Compound, Symmetry, System, Functional, Remark, Result
LaZrCo10, Pmmm, "neutral Co vacancy (site 3 of 5), 24-atom cell", DFT-r2SCAN, -, density of states within about 0.4 eV of the Fermi level 0.970 states/eV per atom; spin polarisation near the Fermi level -64.53 %; net spin moment of the cell 27.42 μB; largest spin moment on one atom 1.732 μB
Cs2NaVCl6, Fm-3m, "Te substituting for Cl, 16.7% Te", r2SCAN+SOC, -, "density of states within about 0.4 eV of the Fermi level 0.125 states/eV per atom; net spin moment of the cell 1.024 μB; largest spin moment on one atom 1.790 μB; largest orbital moment on one atom, in size 0.077 μB"
PdNi7Ge2Si6, No. 6, -, DFT-PBEsol, -, density of states within about 0.4 eV of the Fermi level 0.293 states/eV per atom
Sr5Ca2, C2/m, "neutral O interstitial, 28-atom cell", DFT-HSE06, -, density of states within about 0.4 eV of the Fermi level 0.960 states/eV per atom
Sc5Si2Sb, No. 69, -, DFT-PBEsol, -, density of states within about 0.4 eV of the Fermi level 1.217 states/eV per atom
In4Sb3Se, I-42m, -, DFT-HSE06, -, density of states within about 0.4 eV of the Fermi level 0.259 states/eV per atom
strontium niobium oxide SrNbO3, No. 140, -, MS-B86bl, -, density of states within about 0.4 eV of the Fermi level 0.250 states/eV per atom
Si11C, No. 115, "P at the Si position (P_Si) (site 4 of 6), 1 in 44", GFN1-xTB (tight binding), -, density of states within about 0.4 eV of the Fermi level 0.172 states/eV per atom
Ag-Al compound Ag3Al5, No. 99, -, DFT-PBEsol, -, density of states within about 0.4 eV of the Fermi level 0.314 states/eV per atom
Y-Au-Al-Sn compound Y2Au3Al4Sn, No. 115, -, optB88-vdW, -, density of states within about 0.4 eV of the Fermi level 0.324 states/eV per atom
scandium zinc silicide Sc3Zn4Si2, No. 157, "In at the Si position (In_Si), 1 in 6", r2SCAN+SOC, -, density of states within about 0.4 eV of the Fermi level 0.313 states/eV per atom
tin germanide SnGe7, No. 12, "neutral missing Ge atom (v_Ge) (site 5 of 5), 32-atom cell", DFT-r2SCAN, doubtful: a label or description may not fit the structure that was computed, density of states within about 0.4 eV of the Fermi level 0.166 states/eV per atom